When the etch step (*N)2(*NH)Si(OH) + H2O(g) → (*N)(*NH)Si(OH)2 + *NH (H2O breaking the Si-N back bond (to *N)) on a-Si₃N₄ with 4.3 NH₂/nm² and 4.3 NH/nm² (at the Si that starts bonded to O at 1.64, N at 1.71, N at 1.79 and N at 1.86 Å, whose 1.86 Å bond breaks, 1.16 nm² cell) is calculated with HSE06-D3(BJ)//r²SCAN+rVV10 (remark: not checked against measurements; one patch of a glass that a learned potential made; one site of one small amorphous model; the surface is metastable, as it has a lower form), the energy of adsorption before reaction (negative = favourable) is -0.74 eV. We ran PBEsol ΔSCF on HSE06 geometries on a C atom (bonded to 1 N at 1.47 Å and 3 Si at 1.87 to 1.90 Å; bonded to the added N; 0.7 Å into the 4H-SiC from the interface at the C face (000-1) of 4H-SiC) at a C dangling bond (backed by three Si) with added NH2 (charge 0; 0.6 Å into the amorphous SiO2 from the interface at the C face (000-1) of 4H-SiC) in a stack of SiO₂/4H-SiC (polar faces) (remark: atoms' shifts narrowly missed their lab check; one small model of the interface) and found that its C 1s core-level shift (CLS) referenced to the same atom in the defect-free cell is 0.70 eV, its contribution of initial-state effects to the carbon 1s XPS shift compared with the same atom without the defect is 0.81 eV and its screening part of the defect-induced C 1s core-level shift (same atom, with vs. without the defect) is -0.11 eV. We ran RPBE//rev-vdW-DF2 on SiH₃SiH₂ adsorbed on the Si-terminated (111) face of NiSi₂ after preadsorption of 1.7 PF₃ species per nm² (1.15 nm² cell) (remark: the same calculation in rev-vdW-DF2 missed its lab check on clean surfaces; an adsorbed state may be short-lived) and found that its formation energy relative to SiH₄(g) and H₂(g) is -0.24 eV and its change in adsorption energy relative to the clean surface (positive = weaker binding) is -0.09 eV. When hexagonal 2H-WS₂ (P63/mmc) with S sites 1% occupied by Sb (3.7×10²⁰ dopants/cm³) (bulk layered crystal, periodic array of neutral dopants, at the undoped r2SCAN+rVV10 lattice, no spin-orbit coupling) is calculated with LAK on r²SCAN+rVV10 geometries (remark: not checked against measurements), the hole Fermi energy E_v − E_F of the undoped host at equal hole density in the rigid-band approximation is 0.277 eV and the rigid-band DOS at E_F of the host at the same p-type carrier concentration is 2.1e+21 per eV per cm³. We ran RPBE//rev-vdW-DF2 on Me-amd loss from adsorbed Al(Me-amd)I2 on Al-terminated NiAl(100), giving adsorbed AlI₂ and adsorbed Me-amd (Me-amd: N,N'-dimethylacetamidinate) (remark: a bond is so stretched that an adsorbate may be little more than its pieces; the surface itself rearranges; only an estimate, as no saddle converged; further bonds break past the saddle) and found that its intrinsic activation energy of the surface step, from the adsorbed reactant is 1.03 eV. When *Al(N(CH₃)₂)2Cl → *Al(N(CH₃)₂)2 + *Cl on RuAl(110) (Al/Ru termination) is calculated with RPBE//rev-vdW-DF2 (remark: the top lies below the separated reactants or products), the intrinsic activation energy of the surface step, from the adsorbed reactant is 0.50 eV and the transition-state energy relative to the gas-phase reactant is -0.63 eV. When the reaction HF* → F* + H* on Al/Cu-terminated θ-CuAl2(101) is calculated with rev-vdW-DF2 (remark: this method missed its lab check), the intrinsic activation energy of the surface step, from the adsorbed reactant is 0.03 eV and the transition-state energy relative to the gas-phase reactant is -0.23 eV. When the gas-phase dissociative ionization e⁻ + Cu(nacnac)(CNMe) → Cu(CNMe) + nacnac⁺ (rearranged) + 2 e⁻ (CNMe: methyl isocyanide, nacnac: N,N'-dimethyl-2,4-pentanediiminato) is calculated with ωB97M-V//ωB97X-D3(BJ) (remark: not checked against measurements), the thermochemical reaction threshold ΔE(0 K) is 8.61 eV. When Ag on Zn's site next to S on O's site in wurtzite ZnO (P63mc) (charge 0, spin 1/2, about C3v symmetry, nucleus: Zn with 4 O at 1.95 to 2.01 Å, 2.95 Å from the atom with the most spin, mean of 3 alike) is calculated with PBEsol on HSE06 geometries, the ⁶⁷Zn quadrupolar coupling constant C_Q is -6.03 MHz and the atomic spin population (Voronoi partitioning) is 0.004 electrons. We ran harmonic transition-state theory on r²SCAN+rVV10//rev-vdW-DF2 on the reaction SiClI* → SiCl* + I* on Si/Ti-terminated C54-TiSi2(131) (axes a < b < c) (remark: the same calculation in rev-vdW-DF2 missed its lab check on barriers; no saddle was found on the path; further bonds break past the saddle) and found that its log10(k_f/s⁻¹) at 200 °C is 12.9, its log10(k_f/s⁻¹) at 300 °C is 13.0, its log10(k_f/s⁻¹) at 400 °C is 13.1 and its log10(k_rev/s⁻¹) at 300 °C, per site at unit coverages is 12.2. We ran r²SCAN+rVV10 on the reaction O-SiCl3* + H2 → O-SiHCl2* + HCl (co-reactant's ligand exchange; following O-H* + SiCl4 → O-SiCl3* + HCl; the grafted Si is bonded to one O of the surface) on SiO₂(101) (α-cristobalite, 4.9 single silanols/nm²) (1.63 nm² cell) and found that its energy of the slab's highest occupied state with respect to vacuum after reaction and desorption of any gaseous byproduct is -8.00 eV, its lowest unoccupied energy level of the product slab with respect to vacuum, without any gaseous by-product is -1.40 eV and its reaction-induced change in the cell's outward surface dipole, with any gaseous byproduct removed, relative to the surface before the step is 0.18 e Å. We ran r²SCAN+rVV10 on a top Hf atom (originally bonded to 6 F) carrying 2 NMe2 (the surface has 2 F fewer) on amorphous HfOF2 (1.39 nm² cell) (remark: one site of one small amorphous model) and found that its net Bader charge on the Hf atom is 2.73 e, its total Bader charge of the ligands is -1.07 e, its outward displacement Δz of the hafnium atom is -0.09 Å, its d_min(Hf–surface) is 2.04 Å and its no. of Hf-surface bonds left is 4.